Computed values

## IrPt$_{3}$Sb$_{8}$(0001) slab in R$\bar{3}$, #148, 11.2 Å film
DFT-HSE06 results
electron work function: 4.58 eV

## Au$_{5}$Ag$_{4}$(100) slab in I4/mmm, #139, 17.3 Å film
DFT-r2SCAN results
electron work function: 4.70 eV

## CoNi$_{3}$Cu$_{4}$(11$\bar{2}$0) slab in R3m, #160, 3.7 Å film
DFT-PBEsol results
electron work function: 4.60 eV

## TiRuRhAl(110) slab in F$\bar{4}$3m, #216, 6.4 Å film
DFT-HSE06 results
electron work function: 4.35 eV

## BaNiSnGe2 in I4mm, (100) surface, 9.1 Å film
DFT-PBEsol results
electron work function: 3.54 eV

## monoclinic HfTaS3Se in Pm, no. 6, atomically thin sheet, layer number N = 1
r²SCAN+D3(BJ) results
remark: doubtful
electron work function: 5.19 eV

## Mg$_{2}$PtSn(11$\bar{2}$0) slab in P6$_{3}$/mmc, #194, 11.5 Å film
DFT (LDA) results
electron work function: 4.29 eV

## LaAu2ZnGa2 in P-3m1, (11-20) surface, 4.4 Å film
DFT-r2SCAN results
electron work function: 4.22 eV

## MgScZr(100) slab in P4/nmm, #129, 8.0 Å film
r²SCAN+rVV10 results
electron work function: 3.33 eV

## tetragonal triuranium silicide(101) slab, 9.7 Å film
r²SCAN+SOC results
electron work function: 3.57 eV

## half-Heusler TiNiSb(110) slab, 8.3 Å film
v2-sregTM results
electron work function: 4.44 eV

## Hf$_{5}$Fe$_{4}$Ga(101) slab in P4/mmm, #123, 9.2 Å film
DFT-PBEsol results
remark: doubtful
electron work function: 4.02 eV

## Ti2PS2 in R-3m, sheet, 1 layer
DFT-r2SCAN results
electron work function: 5.69 eV

## V4Fe5Ga in P4/mmm, (110) surface, 6.0 Å film
DFT-r2SCAN results
remark: doubtful
electron work function: 4.61 eV

## IrPtGe$_{4}$, (110) thin film, about 8 Å thick, with Co for the outermost Ir
DFT-HSE06 results
electron work function: 4.84 eV

## LaCo$_{2}$Ga$_{5}$(010) slab in Immm, #71, 6.8 Å film
DFT-PBEsol results
electron work function: 4.07 eV

## SrIr$_{4}$Ga$_{2}$Ge$_{4}$, (001) thin film, about 9 Å thick (on the ordered crystal's own axes)
DFT-HSE06 results
remark: doubtful: this k-mesh is coarse for a metal
electron work function: 4.97 eV

## Pd$_{2}$Al(001) slab in Pnma, #62, 15.6 Å film
DFT-r2SCAN results
electron work function: 4.47 eV

## hexagonal Nb2WCN2(11-20) surface in P-6m2, no. 187, 4.4 Å thin film
r²SCAN+SOC results
electron work function: 4.15 eV

## Ti$_{3}$Ga$_{2}$N(001) slab in P4$_{1}$32, #213, 8.5 Å film
DFT-PBEsol results
electron work function: 3.81 eV

## IrZn2Ge in P63/mmc, (0001) surface, 16.4 Å film
DFT-PBEsol results
electron work function: 3.95 eV

## CaMg$_{2}$Y$_{3}$(110) slab in P4/mmm, #123, 7.9 Å film
DFT-HSE06 results
electron work function: 3.26 eV

## Sc$_{5}$MnCu$_{4}$(101) slab in P4/mmm, #123, 12.5 Å film
DFT-r2SCAN results
remark: doubtful
electron work function: 3.60 eV

## Hf$_{2}$S$_{3}$Te, As-for-Te substitution in a sheet, 1 in 6
DFT-r2SCAN results
electron work function: 5.60 eV